DFT results

DFT-LDA predicts that a two-dimensional crystal of 1T-HfS₂ (#164) (3-layer-thick film) has an ionization potential of 6.46 eV.

DFT-LDA gives the (001) surface of HfSnO4 (P21/m) (13.6 Å film) an ionization potential of 6.97 eV.

DFT (PBEsol) gives a 3C-AlN(110) slab (7.7-Å-thick slab) an ionization potential of 5.53 eV. In experiments on AlN (P63mc), the ionisation energy is 9.5 eV (air-exposed epitaxial film, unchanged after sputter and anneal, synchrotron ARUPS).

DFT (PBEsol) gives a neutral Sn vacancy in a sheet of Sn2GeSe6 (27-atom cell) (remark: doubtful) an ionization potential of 5.42 eV.

DFT-LDA gives a two-dimensional crystal of 3R-MoSe₂ (5-layer-thick film) (remark: doubtful) an ionization potential of 4.94 eV.

DFT (PBE) predicts that a SnGeSi(100) slab (#12) (12.4 Å thick hydrogen-passivated film) has an ionization potential of 4.24 eV.

optB88-vdW gives a rhombohedral GeTe(11-20) slab (6.2-Å-thick slab) an ionization potential of 4.81 eV.

DFT (PBE) predicts that the (010) surface of HfZrO4 (P21/m) (5.4 Å film) has an ionization potential of 5.49 eV.